DFT results

Compound & Case & Theory & Remark & Solute energy relative to that at its most favourable site in bulk Mo (negative values indicate a segregation tendency) [eV] \\
\hline
interstitial oxygen impurity at the Σ17 asymmetric grain boundary (1 -5 5)/(-7 -1 1) in body-centred cubic molybdenum, misorientation angle 61.9° & site ranked 3 of 60 from the most stable by a learned potential, 0.71 solute atoms per nm² & DFT (PBEsol) & not checked against measurements; the solute changed the boundary's structure & -2.30 \\